DFT results

| Crystal | Symmetry | System | Functional | Remark | Result |
|---|---|---|---|---|---|
| ordered Mg0.5Cd0.5BeSe2 | #156 | - | r²SCAN | - | elastic constant C13 37.86 GPa; elastic constant C33 144.2 GPa; elastic constant C44 15.26 GPa; Poisson's ratio (Hill average) 0.332; longitudinal speed of sound in a polycrystal 4.536 km/s; transverse speed of sound in a polycrystal 2.275 km/s |
| AgCoTi2 | #139 | - | r²SCAN | doubtful | elastic constant C13 111.0 GPa; elastic constant C33 150.9 GPa; elastic constant C44 74.92 GPa; largest spin moment on one atom 1.321 μB; Poisson's ratio (Hill average) 0.330; longitudinal speed of sound in a polycrystal 4.979 km/s |
| CdGe2 | #166 | using the MgGe2 cell parameters | PBEsol | - | elastic constant C13 65.16 GPa; elastic constant C33 115.6 GPa; elastic constant C44 18.56 GPa; Poisson's ratio (Hill average) 0.370; longitudinal speed of sound in a polycrystal 3.885 km/s; transverse speed of sound in a polycrystal 1.764 km/s |
| Ni3Sn | I4/mmm | - | r²SCAN | - | elastic constant C13 163.8 GPa; elastic constant C33 235.2 GPa; elastic constant C44 95.58 GPa; Poisson's ratio (Hill average) 0.335; longitudinal speed of sound in a polycrystal 5.341 km/s; transverse speed of sound in a polycrystal 2.661 km/s |
| Al4In2NdY | #123 | - | r²SCAN | - | elastic constant C13 30.45 GPa; elastic constant C33 139.4 GPa; elastic constant C44 57.50 GPa; largest spin moment on one atom 3.130 μB; Poisson's ratio (Hill average) 0.176; longitudinal speed of sound in a polycrystal 5.101 km/s |
| BiSbTi2 | #166 | - | r²SCAN | - | elastic constant C13 69.28 GPa; elastic constant C33 123.3 GPa; elastic constant C44 64.06 GPa; Poisson's ratio (Hill average) 0.296; longitudinal speed of sound in a polycrystal 4.258 km/s; transverse speed of sound in a polycrystal 2.292 km/s |
| In2S2Se | #166 | - | r2SCAN+D3(BJ) | - | elastic constant C13 16.52 GPa; elastic constant C33 37.83 GPa; elastic constant C44 13.68 GPa; Poisson's ratio (Hill average) 0.257 |
| CsRbIrCl4Br2 | I-4m2 | - | PBEsol | - | elastic constant C13 9.81 GPa; elastic constant C33 16.10 GPa; elastic constant C44 8.39 GPa; largest spin moment on one atom 0.523 μB; Poisson's ratio (Hill average) 0.287; longitudinal speed of sound in a polycrystal 2.156 km/s |